Calculated properties

With HSE06 hybrid DFT, we obtain for Sn on Ge's site next to interstitial F in zinc-blende SiGe in F-43m (an ordered alloy) a net spin magnetic moment m_s at defect charge +1 of 0 Bohr magnetons and a net spin magnetic moment m_s at defect charge -1 of 0 Bohr magnetons.
Calculations on the Sc₅HfN₄ (100) surface in C2/m (top layer Sc₂N, then ScHfN₂) with r2SCAN meta-GGA yield a surface relaxation Δz of the outer Sc atoms (relative to the slab center, outward positive) of -0.05 Å and a surface relaxation Δz of the outer N atoms (relative to the slab center, outward positive) of -0.01 Å.
Calculations on Cl on O's site in Sr2ZnO3 in Pnma (site 4c at 0.02 0.25 0.4) with HSE06 hybrid DFT yield a (0/+1) CTL above the VBM of 4.27 eV and a (0/+1) CTL below the CBM of 0.03 eV.
With HSE06 hybrid DFT, we obtain for the vacancy-aluminum pair (V_{O}–Al_{La}) in hexagonal La₂O₃ in P3̄m1 a (+1/+2) CTL above the VBM of 3.82 eV, a (+1/+2) CTL below the CBM of 1.48 eV, a (0/+1) CTL above the VBM of 4.39 eV, a (0/+1) CTL below the CBM of 0.92 eV, a (-1/0) CTL above the VBM of 4.77 eV and a (-1/0) CTL below the CBM of 0.53 eV.
With r2SCAN meta-GGA, we obtain for Rh₂Se₃ in Pbcn a formation energy of -0.5 eV per atom.
Calculations on Ru vacancy in RuAsP in Pmn21 with r²SCAN with HSE06 band edges (remark: further charges may be stable) yield a (-1/0) CTL above the VBM of 0.76 eV and a (-1/0) CTL below the CBM of 0.24 eV.
With r2SCAN meta-GGA, we obtain for a random alloy of Ca0.625Sr0.375SiO3 in P-1 a mean nearest-neighbor Ca–O bond distance of 2.47 Å and a mean nearest-neighbor Sr–O bond distance of 2.57 Å.
Calculations on a beryllium self-interstitial in β-BeO with r²SCAN with HSE06 band edges (remark: further charges may be stable) yield a no. of unpaired electrons for defect charge +2 of 0.00, a no. of unpaired electrons for defect charge +1 of 1, a no. of unpaired electrons for defect charge 0 of 0.00, a no. of unpaired electrons for defect charge -2 of 0.00, a no. of unpaired electrons for defect charge -3 of 1 and a no. of unpaired electrons for defect charge -4 of 0.00.
With HSE06 hybrid DFT, we obtain for the oxygen-nitrogen pair (O_{P}–N_{P}) in 3C-GaP a binding energy ((N_{P}–O_{P})⁺¹ formed from N_{P}⁰ + O_{P}⁺¹, positive means attraction) of 0.18 eV, a binding energy ((N_{P}–O_{P})⁰ formed from N_{P}⁰ + O_{P}⁰, positive means attraction) of 0.26 eV and a binding energy ((N_{P}–O_{P})⁻¹ formed from N_{P}⁰ + O_{P}⁻¹, positive means attraction) of 0.35 eV.
Calculations on the Bi₂O₂Te (001) surface in I4/mmm (top layer half a layer of Te, then Bi, from the bulk band edges) with r2SCAN meta-GGA yield a valence band maximum below the vacuum level of 4.9 eV.
With HSE06 hybrid DFT, we obtain for the CdZn₃Se₄ (100) surface in P4̄m2 (top layer CdZnSe₂, then Zn₂Se₂, from the bulk band edges) an E_vac − E_CBM of 4.1 eV.
Calculations on a zinc monovacancy in Zn₃BeO₄ in Pmn2₁ (at (0, 0.15, 0) on Wyckoff site 2a, growth optimized to form this defect) with r²SCAN with HSE06 band edges yield a formation energy at the VBM for charge state +2 of 3.51 eV, a formation energy at the VBM for charge state +1 of 4.15 eV, a formation energy at the VBM for charge state 0 of 4.74 eV, a formation energy at the VBM for charge state -1 of 4.91 eV and a formation energy at the VBM for charge state -2 of 6.58 eV.